Computed values

crystal	symmetry	case	theory	remark	E_f [eV]
MgB	R-3m	neutral B vacancy, 52-atom cell, B-rich	LDA	doubtful: it includes the strain energy of another functional's geometry	2.31